Formula	System	Functional	Remark	Result
gaseous GaMe(OAc)	name: (acetato)(methyl)gallium	CCSD(T)//ωB97X-D3(BJ)	not checked against measurements	vertical ionization energy 7.60 eV; adiabatic ionization energy 6.35 eV; vertical electron affinity 0.95 eV; adiabatic electron affinity 1.52 eV; anion vertical detachment energy 2.19 eV
gaseous Co(CO)2(NO)(N2)	name: dicarbonyl(dinitrogen)(nitrosyl)cobalt	r2SCAN-D4//ωB97X-D3(BJ)	-	vertical ionization energy 8.39 eV
gaseous Zn(NMe2)	name: (dimethylamido)zinc	CCSD(T)//ωB97X-D3(BJ)	not checked against measurements	vertical ionization energy 7.59 eV; adiabatic ionization energy 7.38 eV; vertical electron affinity 1.25 eV; adiabatic electron affinity 1.42 eV; anion vertical detachment energy 1.65 eV
gaseous SnS	name: tin monosulfide	B2GP-PLYP-D3(BJ)//ωB97X-D3(BJ)	not checked against measurements	vertical ionization energy 9.48 eV; adiabatic ionization energy 9.17 eV; vertical electron affinity 0.73 eV; adiabatic electron affinity 0.88 eV; anion vertical detachment energy 0.90 eV